hexagonal MnPt<sub>3</sub> (P6<sub>3</sub>/mmc) was studied in HSEsol, where its calculated band gap E<sub>g</sub> equals 0.0 eV. The (100) surface plane of tetragonal RhPt<sub>3</sub> (I4/mmm) (9.7-Å-thick slab) was studied in r2SCAN+SOC, where its workfunction equals 5.5 eV.